Computed values

- CdAg3 in P63/mmc, -0.75% biaxial strain in the (0001) plane: r2SCAN meta-GGA strain normal to the (0001) plane 1.027 %
- CdSn2Te4Zn in P3m1, no. 156, -1% equibiaxial strain in (0001): r2SCAN+rVV10 strain normal to the (0001) plane 0.552 %
- Ga2LaNi4Y in P-6m2, no. 187, +2.4% equibiaxial strain in (0001): r2SCAN meta-GGA strain normal to the (0001) plane -2.547 %
- CdPb2S5Sn2 in R-3m, no. 166, +0.5% equibiaxial strain in (0001): HSE06 hybrid DFT strain normal to the (0001) plane -0.503 %
- AgInSeTe in R3m, +1.2% biaxial strain in the (0001) plane: r2SCAN meta-GGA strain normal to the (0001) plane -1.115 %
- HfS2SnTe2 in P-3m1, no. 164, -2% equibiaxial strain in (0001): r2SCAN+D3(BJ) strain normal to the (0001) plane 1.378 %
- Ta2Cr2AlC3 in P63/mmc, +0.5% biaxial strain in the (0001) plane: GGA-PBEsol strain normal to the (0001) plane -0.300 %
- Al3As4In3P2 in P3m1, no. 156, +0.75% equibiaxial strain in (0001): HSE06 hybrid DFT strain normal to the (0001) plane -0.374 %
- GeMgO3 in R3, no. 146, -1.2% equibiaxial strain in (0001): HSE06 hybrid DFT strain normal to the (0001) plane 0.722 %
- BiGaIn4P4 in R3m, no. 160, -3% equibiaxial strain in (0001): r2SCAN meta-GGA strain normal to the (0001) plane 2.483 %
- BiSe3Sn in R-3, no. 148, +0.8% equibiaxial strain in (0001): HSE06+D3 strain normal to the (0001) plane -0.686 %
- In3O7V in R3m, no. 160, -2% equibiaxial strain in (0001): HSE06 hybrid DFT strain normal to the (0001) plane 2.162 %
- As6In7N in R3m, no. 160, -0.8% equibiaxial strain in (0001): r2SCAN meta-GGA strain normal to the (0001) plane 0.477 %
- B2O6PbSr in R-3, no. 148, +3% equibiaxial strain in (0001): HSE06 hybrid DFT strain normal to the (0001) plane -3.597 %
- Cu3Se2 in R32, +1.2% biaxial strain in the (0001) plane: r2SCAN meta-GGA strain normal to the (0001) plane -1.520 %
- Ta4MoSSe9 in R3m, +2.4% biaxial strain in the (0001) plane: r2SCAN+rVV10 strain normal to the (0001) plane -0.959 %
- CdPb3Zr5 in P6_3/mcm, no. 193, -1% equibiaxial strain in (0001): r2SCAN meta-GGA strain normal to the (0001) plane 0.575 %
- FeNb2V3 in R-3m, no. 166, +0.8% equibiaxial strain in (0001): r2SCAN meta-GGA strain normal to the (0001) plane -0.875 %
- OSeSn in P3_1, no. 144, +0.5% equibiaxial strain in (0001): r2SCAN meta-GGA strain normal to the (0001) plane -0.334 %
- BaSn2SrZn2 in P-3m1, no. 164, -1.6% equibiaxial strain in (0001): r2SCAN meta-GGA strain normal to the (0001) plane 1.364 %
- AsC2Nb4Zn in P-6m2, no. 187, +1.5% equibiaxial strain in (0001): r2SCAN meta-GGA strain normal to the (0001) plane -1.259 %
- HfTi2Te6 in P-31m, +2.4% biaxial strain in the (0001) plane: r2SCAN+D3(BJ) strain normal to the (0001) plane -1.419 %
- PdPt2Si4 in R-3m, -2.4% biaxial strain in the (0001) plane: r2SCAN meta-GGA strain normal to the (0001) plane 1.635 %
- Ge4Ir in P3_121, no. 152, -4.5% equibiaxial strain in (0001): r2SCAN meta-GGA strain normal to the (0001) plane 2.948 %
- AlO3Ti in R-3, no. 148, +0.5% equibiaxial strain in (0001): r2SCAN meta-GGA strain normal to the (0001) plane -0.371 %
- PdAu3Sn6 in P3m1, -1.6% biaxial strain in the (0001) plane: r2SCAN meta-GGA strain normal to the (0001) plane 1.794 %
- Mg4O7Zn3 in R-3m, no. 166, -2% equibiaxial strain in (0001): r2SCAN meta-GGA strain normal to the (0001) plane 1.102 %
- AlGa3O6 in R3, no. 146, +1% equibiaxial strain in (0001): r2SCAN meta-GGA strain normal to the (0001) plane -0.654 %
- AlB2InP4 in P3m1, no. 156, -4.5% equibiaxial strain in (0001): r2SCAN meta-GGA strain normal to the (0001) plane 1.736 %
- Lu2S3 in R-3m, no. 166, -1% equibiaxial strain in (0001): HSE06+D3 strain normal to the (0001) plane 0.452 %
- AlGaP2 in P3m1, no. 156, +2% equibiaxial strain in (0001): GGA-PBEsol strain normal to the (0001) plane -0.866 %
- CdHg3Te7Zn3 in R3m, no. 160, +1.2% equibiaxial strain in (0001): r2SCAN meta-GGA strain normal to the (0001) plane -0.831 %